Calculated properties

Task: estimate the r²SCAN on HSE06 geometries result for the phosphorus vacancy complexed with a substitutional magnesium impurity at the gallium site (V_P–Mg_Ga) in GaP (charge -1, spin 1/2, about Cs symmetry, nucleus: P with 4 Ga at 2.35 to 2.38 Å, 2.38 Å from the atom with the most spin, mean of 2 alike) (remark: the isotropic part lacks core polarization).
Answer: isotropic hfcc a(³¹P) 144 MHz and ³¹P dipolar HFC A_dip (A∥ = A_iso + 2A_dip) 19.0 MHz

Task: estimate the r²SCAN on HSE06 geometries result for C on P's site next to P on In's site in zinc-blende InP (F-43m) (charge 0, spin 1/2, about Cs symmetry, nucleus: P with 1 P at 2.37 Å and 3 In at 2.60 to 2.67 Å, 3.8 Å from the atom with the most spin, mean of 2 alike) (remark: the isotropic part lacks core polarization).
Answer: isotropic hfcc a(³¹P) 190 MHz and ³¹P dipolar HFC A_dip (A∥ = A_iso + 2A_dip) 19.6 MHz